DFT results

Task: estimate the r2SCAN meta-GGA result for Zr$_{2}$InN MAX phase(10-10).
Answer: E$_{ad}$ of F using r²SCAN -2.274 eV

Task: estimate the r2SCAN meta-GGA result for tetragonal ZrIn$_{3}$(112) (space group I4/mmm).
Answer: E$_{ad}$ of F using r²SCAN -1.968 eV

Q: What does r2SCAN meta-GGA give for HfIrGe (space group Pnma)?
A: The E$_{ad}$ of F using r²SCAN is -1.816 eV.

Q: What does r2SCAN meta-GGA give for D03 TaW$_{3}$(110) (slab: large)?
A: The E$_{ad}$ of F using r²SCAN is -1.552 eV.